Simulation summary

1. Ge3As4 in P31c, O substituting for As (site 2 of 4), 1 in 16: PBEsol ΔE_sub -1.28 eV